Computed values

formula	symmetry	functional	cell volume per atom [Å³ per atom]
SrPt4As6	C2/c, #15	MACE-MPA-0 (machine-learned potential)	20.3
ScTi2B6	P6/mmm, #191	DFT (PBEsol)	8.8